Simulation summary

Compound	Symmetry	System	Theory	Remark	Result
Pt5InGe	#123	-	HISS	-	C33 306.7 GPa; C44 87.13 GPa; ν_VRH 0.338; longitudinal acoustic velocity (polycrystalline average) 4.385 km/s; transverse elastic wave velocity in the polycrystal 2.171 km/s; Debye temperature derived from elastic moduli 287.4 K
La9Ni2Sn3	P-3m1	-	PET-OMat-S (machine-learned potential)	-	enthalpy of formation -0.42 eV per atom
NiVGe	I4/mmm	-	DFT (r2SCAN)	-	calculated electronic band gap 0.00 eV
Pr2O2Te	P-3m1	-	DFT (r2SCAN)	doubtful: the cell isn't fully relaxed	enthalpy of formation -3.21 eV per atom
CoIrAgAl3	#139	-	hybrid DFT (HSE06)	-	density of states within about 0.4 eV of the Fermi energy 0.205 states/eV per atom
wolframite indium niobate	-	under biaxial strain of +2% in the (001) plane	DFT-PBEsol	doubtful	effective mass of electrons 1.06 m₀
YAu2GaAl	P4/nmm	+0.8% biaxial strain in the (001) plane	DFT (r2SCAN)	-	strain component in the direction normal to (001) -1.009 %
TaMoRuCo4Rh	#38	-1.5% [100] uniaxial strain	hybrid DFT (HSE06)	-	density of states within about 0.2 eV of the Fermi energy 0.427 states/eV per atom; strain energy per atom 3.962 meV/atom; longitudinal stress in uniaxial tension (+) or compression (−) -6.674 GPa
SrRh2SiGe	#129	-	PET-MAD-S 1.6 (machine-learned potential)	-	compression modulus 112 GPa
MgZrBi	P4/nmm	-	SG4	-	density of states within about 0.2 eV of the Fermi energy 0.303 states/eV per atom; G_VRH 32.62 GPa; Young's modulus (Voigt–Reuss–Hill average) 84.31 GPa; C11 104.8 GPa; C12 56.08 GPa; C13 36.40 GPa
Au7Ni3	#12	-	MACE-MPA-0 (machine-learned potential)	without LO-TO splitting	maximum zone-center phonon frequency (no LO-TO splitting) 163 cm⁻¹
LaAu2AlO4	C2/m	-	DFT (r2SCAN)	-	average volume per atom 14.9 Å³/atom